DFT results

At the HSE06 level, a substitutional I impurity at the Sb site (I(Sb)) in ordered AlSb0.75As0.25 (P-43m) (atomically ordered alloy) shows a distance between I and its nearest neighbor Al in the +1 charge state of 2.81 Å, a displacement of I from the lattice site in charge state +1 of 0.05 Å, a distance between I and its nearest neighbor Al in the 0 charge state of 2.80 Å and a displacement of I from the lattice site in charge state 0 of 0.06 Å.